First-principles data

1. Hg6S2Se3Te (P3m1): DFT-LDA volume per atom 27.6 Å³/atom
2. Cd2SrAs2 (P-3m1), ε_biax = -2.4% in the (0001) plane: GGA-PBEsol lowest q = 0 optical phonon frequency ν_opt (minus sign if imaginary) 61.76 cm⁻¹
3. H4NF Ih, ε_biax = -0.5% in the (0001) plane: r²SCAN ε(0) 4.1
4. SnGeSiN4 (Cm): GGA-PBE (remark: doubtful: it includes the strain energy of another functional's geometry) heat of formation -0.01 eV atom⁻¹
5. MgMnTe2 (Pmn21): HSEsol (remark: not the ground state) max. atomic spin moment ms 4.508 μB
6. Fe3Cr3Ge2 (Amm2): GGA-PBE electronic DOS in a window of about ±0.2 eV centered on the Fermi energy 0.888 states/eV per atom, spin polarisation in the vicinity of the Fermi level 2.58 %, max. atomic spin moment ms 1.914 μB
7. Hg4SSeTe2 (P3m1): GGA-PBEsol density ρ 7.864 g/cc, mean distance to the closest neighbouring atom 2.681 Å, a-axis length 4.431 Å, cell parameter along the c axis 14.51 Å, Hg-site bond length averaged over the 4 nearest neighbours 2.720 Å
8. ordered Ga0.5Al0.5P (R3m): GGA-PBEsol shear modulus (VRH average) 49.02 GPa, Young's modulus (Voigt–Reuss–Hill average) 123.5 GPa, elastic tensor component C11 160.4 GPa, elastic tensor component C12 53.46 GPa, elastic tensor component C13 43.88 GPa
9. Fe4NiMgO8 (R3m), ε_biax = -1.6% in the (0001) plane: r²SCAN (remark: not the ground state) a-axis length 5.876 Å, cell parameter along the c axis 14.71 Å, density ρ 4.919 g/cc, mean distance to the closest neighbouring atom 1.943 Å, shortest O–neighbor distance in the first coordination shell 1.897 Å, longest center-to-vertex distance in the O coordination polyhedron 2.069 Å
10. NaAsF6 (R-3): r2SCAN+rVV10+SOC conduction-band effective mass 0.77 mₑ
11. As2O5 (Fdd2), ε_biax = -2.4% in the (100) plane: DFT-LDA calculated electronic band gap 2.55 eV
12. InAuS3 (C2/c), -2.4% biaxial strain in the (100) plane: GGA-PBE longest center-to-vertex distance in the In coordination polyhedron 2.969 Å, lattice strain Δd/d0 of the (100) planes 2.159 %
13. PtHfS4 (P2/m): GGA-PBE hole effective mass (harmonic mean over directions) 0.574 mₑ
14. PtTiZr2Si4 (Pm), biaxially strained by +2% in the (100) plane, cell otherwise fixed: r²SCAN mean distance to the closest neighbouring atom 2.562 Å, shortest Si–neighbor distance in the first coordination shell 2.439 Å, longest center-to-vertex distance in the Si coordination polyhedron 3.020 Å
15. nickeline (NiAs) (P63/mmc), -2.4% biaxial strain in the (0001) plane, other dimensions held: GGA-PBE mean distance to the closest neighbouring atom 2.412 Å, shortest Ni–neighbor distance in the first coordination shell 2.412 Å, longest center-to-vertex distance in the Ni coordination polyhedron 2.523 Å
16. Ba2CaTi3O9 (Cmmm): GGA-PBEsol heat of formation -3.20 eV atom⁻¹